Crystal & Space group & System & Method & Remark & Result \\
\hline
β-trigermanium tetranitride & #176 & (0001) face, 4.7 Å thick film & r2SCAN meta-GGA & - & E$_{vac}$ − E$_{VBM}$ 6.3 eV \\
CsCl-type ruthenium monosilicide & #221 & As dopant on a Si site, 1/16 substitution & DFT (PBE) & - & average DOS within approximately ±0.4 eV of the Fermi level 0.185 states/eV per atom \\
chalcopyrite magnesium germanium diphosphide & - & - & PBEsol+D3 & - & E$_{form}$ -0.3 eV atom⁻¹ \\
Na₂ThF₆ & P-62m, #189 & (10-10)-oriented surface, slab thickness = 15.6 Å & DFT (PBEsol) & - & EA 1.3 eV \\
beta-tin Si & I41/amd & (001) surface, 6.6 Å film & DFT (PBEsol) & - & mean NN distance 2.418 Å; film thickness (nucleus to nucleus) 5.389 Å; separation of the closest pair of atoms 2.383 Å \\
In3Ga3Se2Te4 & Cm & sheet, 1 layer & PET-OMat-S+D3(BJ) (machine-learned potential) & - & energy of cleavage 0.3 J/m2 \\
CuAl2-type Zr$_2$Rh & - & (101) face, 4.2 Å thick film & r2SCAN meta-GGA & - & specific surface energy 1.8 J/m2 \\
ordered SnS$_{1.75}$Se$_{0.25}$ & #8 & - & PBE+D3(BJ) & - & average interlayer spacing 5.838 Å \\
BiSbS$_2$I$_2$ & #31 & sheet, 2-layer slab & r²SCAN+D3(BJ) & doubtful & hole conductivity effective mass (directional harmonic mean) 0.782 m₀ \\
Ti$_3$Ta$_2$Ru$_5$ & #10 & - & DFT (PBEsol) & - & volume 15 Å³/atom \\
ordered Sb$_2$Se$_{1.5}$S$_{1.5}$ & #10 & sheet, 1-layer & PET-OMat-S+D3(BJ) (machine-learned potential) & - & energy of cleavage 0.3 J/m2 \\
TiIrO$_4$ & #65 & neutral Ti monovacancy, 24-atom supercell, referenced to the pure elements & SevenNet-0 (machine-learned potential) & - & defect formation enthalpy ΔH$_f$ 9.1 eV \\